DFT results

vacant O site near the amorphous HfO2/monolayer WSe2 interface, a-HfO2 side, 2.0 Å from interface 2, site with 3 Hf nearest neighbors by TASK (remark: one site in one model; shallow levels aren't counted; the defect moves or rebonds away from this site; a lower structure may be missing) => stable defect charge at EF = EV of 1L-WSe2 2 e, charge state with the lowest formation energy for EF at the CBM of ML WSe2 0.00 e